First-principles data

When rhombohedral LuHfIrPtSb2 (space group #160) (gap: HSE06, wavelength: 273, period: 100, width: 30, height: 150) is calculated with Meep, on r2SCAN+rVV10 with the gap of HSE06, the wire grid polarizer contrast ratio at 273 nm is 42.8 dB and the pass-axis transmittance of the wire grid at 273 nm is 46 %.